First-principles data

Task: estimate the PBEsol ΔSCF on r2SCAN+rVV10 geometries result for a Cl atom (bonded to Zr; one of 4 alike) of intact adsorbed ZrCl4 on dried non-crystalline SiO₂ with strained, surface-exposed Si and free OH at an areal density of 1.4 nm⁻² (adsorbed at an areal density of 0.69/nm²) (remark: not checked against measurements; one small patch, and a learned potential made the glass; the surface is metastable, as it has a lower form; at best metastable, as a reacted form is lower).
Answer: core-level Cl 2p3/2 binding-energy shift (relative to Cl bonded to Zr in gaseous ZrCl4) -1.33 eV